SmPtSn (space group Pnma, #62) by r2SCAN => interband ε2 at 0.5 eV 39, interband ε2 at 0.75 eV 26, interband ε2 at 1 eV 23, interband ε2 at 1.25 eV 23, interband ε2 at 1.5 eV 17, interband ε2 at 2 eV 12
Y2Au3Zn (space group Fmmm, #69) by r2SCAN => electric field gradient Vzz at Zn 11.5 ×10²¹ V/m², electric field gradient asymmetry η at the zinc nucleus 0.04, magnitude of CQ(Zn) 34.0 MHz, highest zero-field quadrupole resonance frequency of the Zn nuclei 10.2 MHz
CsCl-type YIn by r2SCAN => reflectance at a wavelength of 450 nm 63 %, reflectance at a wavelength of 550 nm 60 %, reflectance at a wavelength of 633 nm 61 %, reflectance at a wavelength of 650 nm 61 %
V4WRu5 (space group P4/mmm) by r2SCAN => heat of formation -0.2 eV atom⁻¹
Na2Mn2PdO6 (space group C2/m, #12) by r2SCAN+U => me* 2.70 m0
Sr2BiGaO6 (space group I4/m, #87) by r2SCAN => heat of formation -2.2 eV atom⁻¹
MgAg2Ga (space group P63/mmc) by r2SCAN => small-sphere absorption in water over the 400–700 nm range 15 μm²/μm³, small-sphere absorption in water over the 700–1350 nm range 4.4 μm²/μm³
Rb3AgPd2F9 (space group P-3m1, #164) by r2SCAN => highest spin moment in any atom-centred sphere 1.06 μB
Sc3Pd4Zn4 (space group Immm, #71) by r2SCAN => worst-axis ρ0λ 18.5 ×10⁻¹⁶ Ω m²
HoPtIn (space group P-62m) by r2SCAN => average net Bader charge per Ho atom 1.65 e, average net Bader charge per Pt atom -1.76 e, average net Bader charge per In atom 0.12 e
MoPd6Al (space group P4/mmm) by r2SCAN => total magnetic moment per atom 0.0 μB per atom
Sc(SeO3)Br (space group Pnma, #62) by r2SCAN+SOC => SOC-induced valence-band spin splitting 0.00 meV, valence-band spin-splitting coefficient α 0.00 eV Å, conduction band spin-splitting energy 0.00 meV, coefficient α of the linear-in-k spin splitting in the conduction band 0.00 eV Å
Bi3InSe6 (space group R3m, #160) by r2SCAN shifted to the HSE06 gap+SOC => RI at 589 nm (polarization ⊥ c) 5.13, refractive index along the c axis at 589 nm 5.24
CeAg2Br8 (space group C2/m, #12) by r2SCAN+rVV10 shifted to the HSE06 gap => refractive index nb at 589 nm 2.12, RI at 589 nm (vibration direction 20° from a) 2.30, principal refractive index at 589 nm (axis inclined 41° to c) 2.75
La8CoIrPd2 (space group P2/m, #10) by r2SCAN => density of states at the Fermi energy including spin-orbit interaction 0.78 per eV per atom
AgAlTeS (space group Cc, #9) by r2SCAN+rVV10 => hole mass 19° off the bc-plane normal 0.34 m0, mh* (∥ b) 1.2 m0, effective mass of holes at 19° to the c-axis 1.6 m0
Ba2Pt2GaSn3 (space group Cm) by r2SCAN => density of states at the Fermi energy including spin-orbit interaction 0.38 per eV per atom
Fe3Rh2Pd3 (space group Pmmm) by r2SCAN => heat of formation -0.1 eV atom⁻¹
SrMg2Pt4Ge4 (space group I-42m, #121) by r2SCAN => free-carrier plasma frequency 3.15 eV, rms electron group velocity at EF 4.75 ×10⁵ m/s, resistivity–mean free path product (ρλ) 25.1 ×10⁻¹⁶ Ω m², lowest plasma frequency ωp 2.94 eV, largest principal plasma frequency 3.53 eV, ρ × λ (best axis) 21.0 ×10⁻¹⁶ Ω m²
Ca2Sn2Bi3 (space group C2/m, #12) by r2SCAN+rVV10 => elastic stiffness C11 53.5 GPa, elastic stiffness C12 34.8 GPa, elastic stiffness C13 27.4 GPa, elastic stiffness C22 63.4 GPa, elastic stiffness C23 25.4 GPa, elastic stiffness C33 57.5 GPa
RbNa2I3 (space group Immm, #71) by r2SCAN+SOC => electronic band gap at the r2SCAN+SOC level 3.91 eV
Mg3Fe2Ga (space group Fd-3m) by r2SCAN => average volume per atom 17 Å³/atom
NaAm2S3 (space group Immm, #71) by r2SCAN => average volume per atom 24 Å³/atom
ZrAgB (space group R3m, #160) by r2SCAN => unscreened plasma energy of the conduction electrons 2.38 eV, minimum unscreened plasma energy over polarizations 1.47 eV, lowest plasmon energy ħω_pl 15.64 eV, localised surface plasmon Q factor (−ε1/ε2) for 633 nm light 0.43, solar energy absorption of an opaque layer 39 %, visible light transmittance of a 10 nm film 30 %